Sc₃S₄ (space group No. 65) was studied in r²SCAN, where its L* equals 48, its color coordinate a* equals -3, its color parameter b* equals -17 and its C* equals 18. Within r²SCAN, Ti₃GaC (space group No. 12) is found to have a L* of 74, a color coordinate a* of 0.00, a color parameter b* of 3 and a C* of 3. LaTa₂Ru₃ (space group No. 123) was studied in r²SCAN, where its L* equals 79, its color coordinate a* equals 2, its color parameter b* equals 1 and its C* equals 2. La₂Cu₃Au (space group No. 69) was studied in r²SCAN, where its L* equals 79, its color coordinate a* equals 17, its color parameter b* equals 13 and its C* equals 21.